Computed values

Calculations on a NH adlayer on the Si-terminated PtSi(011) surface (axes b < a < c) (surface cell area 1.58 nm²) with rev-vdW-DF2 (remark: not checked against measurements; the surface itself rearranges; at best metastable in rev-vdW-DF2; lies above a mixture of thinner and denser layers in rev-vdW-DF2) yield an adlayer formation energy per adsorbate at 11.4/nm², with gaseous NH3 and H2 as reference states of 0.51 eV and an adlayer formation energy per adsorbate at 12.0/nm², with gaseous NH3 and H2 as reference states of 0.50 eV. With DFT (r2SCAN), we obtain for an In atom (neighbours O at 2.13, 2.13, 2.16 and 2.20 Å; nearest metal Zn at 2.82 Å; 3.67 Å from the defect) with the most spin in its sphere at an O vacancy holding one H (charge 0; as H on metal; the missing O was bonded to 1 In, 2 Ga and 1 Zn; nearest metals Ga at 1.8 Å, In at 2.5 Å, Ga at 2.6 Å, Zn at 2.6 Å and Zn at 3.3 Å) in a-InGaZnO4 (low density, 5.53 g/cc) (remark: a learned potential made the glass; it may ionize in a larger cell; this form is never the stable one in HSE06) an integrated s spin density within the atom's PAW sphere of 0.142 electrons, a p-projected spin density integrated over the atomic PAW sphere of 0.094 electrons and an atomic d spin population ρd within the PAW radius of 0.002 electrons. Calculations on the elementary step C2H4* + * → CH2CH* + H* on RuAl(100) with Al termination with optB88-vdW//rev-vdW-DF2 (remark: not checked against measurements) yield a reaction energy with each species adsorbed separately of 0.50 eV. With rev-vdW-DF2//r2SCAN+rVV10, we obtain for adsorbed SiH3(NiPr2) on a bare β-Ga2O3 (010) surface (coverage 0.73 per nm², reacted: split into SiC6H16N (on Ga and O) and H (on Ga), 1 Si-H bond opened) (remark: not checked against measurements; the surface is metastable, as it has a lower form; other products may be lower) a reactive adsorption energy from the gas (negative if exothermic) of -3.21 eV. With PBE0-D3(BJ), we obtain for gaseous AlEt3(NHMe2) a dipole moment of the molecule, μ of 4.20 D, an E(HOMO) of -6.24 eV, a calculated frontier orbital energy gap of 5.77 eV, a ZPVE of 761.1 kJ mol⁻¹, a standard-state entropy at 298 K of 528 J/(mol K) and a wavenumber of the strongest IR-active mode in the harmonic approximation of 3005 cm-1. With hybrid DFT (HSE06), we obtain for Ge on N's site in wurtzite AlN (P63mc) (charge 0, spin 1/2, about C1 symmetry, nucleus: Al with 3 N at 1.85 to 1.89 Å and 1 Ge at 2.27 Å, 2.27 Å from the atom with the most spin) (remark: the isotropic part lacks core polarization) an aluminum-27 A-tensor principal value closest to zero of 59.9 MHz, an aluminum-27 A-tensor principal value ranked second by magnitude of 61.1 MHz and a largest-magnitude principal value of the ²⁷Al hyperfine tensor of 103 MHz. Calculations on Hf0.5Zr0.5O2 (polar orthorhombic, Pca2_1) co-doped with La on 3.12% and Ga on 3.12% of cation sites, with charge-compensating vacancies on 1.56% of the O sublattice (stress-free, Hf15Zr15LaGaO63 SQS supercell, one configuration) with r2SCAN+rVV10 (remark: not checked against measurements) yield an average high-frequency dielectric constant ε∞ of 4.88. Calculations on CH3NC(CH3)NCO adsorbed on the Cu (111) facet with rev-vdW-DF2 (remark: this method missed its lab check) yield an Ead (negative = bound) of -1.22 eV and an energy of formation from CH4(g), NH3(g), H2O(g) and H2(g) of 5.34 eV. With DFT (r2SCAN), we obtain for the (111) intrinsic SF in a zincblende Zn0.5Cd0.5Se mixed crystal with randomly distributed alloy atoms (neglecting segregation) a normal expansion of the fault of 0.01 Å. Calculations on the F-F pair (F_{O}–F_{O}) in low quartz (SiO2) (charge 0, C1 symmetry, local vibrational mode: the only one, mainly a stretch of Si-F, in a phonon gap) with RPBE at r2SCAN's lattice (remark: its lab check passed, but had no case like this; the structure may be metastable in r2SCAN) yield a mode frequency (harmonic) of 914 cm-1. With LAK + Landauer transport, we obtain for Cu in fcc Ir (at the Σ3 (111)[1-10] coherent twin STGB) (substitutional (Ir replaced), solute loading 5.21 atoms per nm²) (remark: the same calculation in r2SCAN missed its lab check on pure metals' clean boundaries; may not be converged) an increase in resistance-area product over the clean boundary of 0.417 fΩ m², an area-specific resistance of 0.517 fΩ m², a ⟨R⟩, average electron reflection probability of 49.0 % and a Landauer G/A of 0.9485 ×10¹⁵ S/m². With harmonic transition-state theory on optB88-vdW//rev-vdW-DF2, we obtain for the conversion of adsorbed CH2ICHO and adsorbed oxygen into adsorbed CH2ICO and adsorbed OH on Ru(0001) (remark: the same calculation in rev-vdW-DF2 missed its lab check on barriers; only an estimate, as no saddle converged; a reactant or product has no intact minimum) a log10 k_fwd (s⁻¹ per site, unit coverages) at 200 °C of 4.2, a log10 k_fwd (s⁻¹ per site, unit coverages) at 300 °C of 5.9 and a log10 k_fwd (s⁻¹ per site, unit coverages) at 400 °C of 7.2. With ωB97X-D3(BJ), we obtain for gaseous CoMe(CO)4⁺ (doublet, cation of: tetracarbonyl(methyl)cobalt) a zero point energy (ZPE) of 1.891 eV. Calculations on dissociation of adsorbed cyclo[C(CHCH2)CHCH(O)CHCHCH] into cyclo[C(CCH2)CHCH(O)CHCHCH]* and H* on Mo(111) with r2SCAN+rVV10//rev-vdW-DF2 (remark: the same calculation in rev-vdW-DF2 missed its lab check) yield a forward activation barrier from the adsorbed reactant of 0.84 eV. With DFT-LDA, we obtain for t-ZrO2:La (P42/nmc) with 6.25% La on the cation sublattice and 1.56% charge-compensating V_O on the O sublattice (film constrained in plane to the (111) net of the polar phase, biaxially strained by -3%, own lowest-energy orientation, alloy modeled by one Zr30La2O63 SQS) (remark: the same calculation in r2SCAN+rVV10 missed its lab check; functionals disagree widely) a ⟨ε^S⟩, static relative permittivity of 38.3, a static εzz at fixed strain, z along the film normal and the fourfold axis at about 55° to z of 50.8, a smallest principal static relative permittivity, strain-clamped of 22.3, an intermediate principal value of the clamped static dielectric tensor of 33.0 and a maximum principal value of the clamped static dielectric tensor (constant strain) of 59.6. Calculations on the gas-phase dissociative ionization e⁻ + ReI4 → ReI3 + I⁺ + 2 e⁻ with CCSD(T)//ωB97X-D3(BJ) (remark: not checked against measurements; includes a large, rough spin-orbit shift) yield a reaction threshold energy from thermochemistry at 0 K of 12.31 eV. With DFT (r2SCAN), we obtain for Si-site Sn at the (011) twin boundary in the C54 phase of TiSi2 (areal solute density 1/1.13 nm⁻², indices referred to a cell with a < b < c) (remark: not checked against measurements) an E_seg,min (from a substitutional site in bulk TiSi2, negative if bound) of -0.11 eV. With r2SCAN + T-matrix and Boltzmann transport, we obtain for an Ir substitutional on C (Ir_{C}) in 3C-SiC (F-43m, #216) (q = +1, without phonon-carrier scattering) (remark: this method missed its lab check on dopants that give free carriers; the defect's scattering is probably a little low) a critical defect density nc for a 10% loss of lattice thermal conductivity (LTC) at 300 K of 2.6e+18 cm⁻³ and a critical defect density nc for a 50% loss of lattice thermal conductivity (LTC) at 300 K of 3.9e+19 cm⁻³. Calculations on a Li substitutional on Zn (Li_{Zn}) in ZnO with DD-RSH-CAM (remark: a lower state may be missing; a further charge may be stable; this method missed its lab check) yield a max. stable charge state q of 1 e and a lowest stable charge state of -1 e. With DFT (PBEsol), we obtain for wurtzite AlN with B on 4.17% of the cation sites ((0001) film at +2% biaxial strain, one quasi-random Al46B2N48 cell, lowest unconstrained path found for polarization reversal in 48 formula units) (remark: not checked against measurements) a ferroelectric switching barrier of 76.5 meV per formula unit. With r2SCAN + T-matrix and Boltzmann transport, we obtain for In on Sn's site in rutile SnO2 (P42/mnm) (charge -1, no free-carrier scattering, 1e20 defects/cm³, averaged over directions) (remark: this method missed its lab check on dopants that give free carriers; the defect's scattering is probably a little low) a κL reduction at 300 K of 6.5 % and an excess thermal resistivity at 300 K of 1.5 m K/kW. Calculations on gaseous CoF2(OH)⁺ (sextet, cation of: difluoro(hydroxo)cobalt) with ωB97X-D3(BJ) (remark: a ground state's spin is unsure) yield a net atomic charge of cobalt in the Hirshfeld scheme of 0.93 e, a Hirshfeld charge on each F atom of -0.14 e, an OH group charge (Hirshfeld) of 0.34 e, a Hirshfeld spin on Co of 3.21, a spin population (Hirshfeld) of each fluorine atom of 0.37 and an unpaired spin population on the hydroxyl ligand from Hirshfeld analysis of 1.04. With hybrid DFT (HSE06), we obtain for an O atom (bonded to 2 Si at 1.63 to 1.64 Å with an angle of 138°; 2.7 Å from the defect's centre; 3.7 Å into the amorphous SiO2 from the interface) at interstitial C (charge 0; 4.7 Å into the amorphous SiO2 from the interface) in a stack of SiO2/4H-SiC(11-20) stack (remark: one small model of the interface) an IAO atomic charge of oxygen in the electronic ground state of -0.91 e. Calculations on C at an interstitial site (C_{i}) in α-Si3N4 (P31c, #159) with r2SCAN with HSE06 band edges (remark: a lower state may be missing; a charge may not be stable; an unsure finite-size correction; the carriers may be the host's own; the host's gap may be too narrow) yield a (2+/4+) CTL above the VBM of 0.01 eV and a (2+/4+) CTL below the CBM of 6.12 eV.